{"compound": "perovskite BaTiO3 with 7 Sn for Ti in 8 formula units", "system": "one quasi-random cell, stress-free", "method": "LDA", "remark": "not checked against measurements", "energy relative to 0.125 perovskite BaTiO3 + 0.875 perovskite BaSnO3 [meV per formula unit]": -3.6}